1. ScHfCu4 [P4/mmm]: DFT-PBEsol bulk modulus 132 GPa
2. AlRhIrMg [F4̄3m]: rev-vdW-DF2 bulk modulus 181 GPa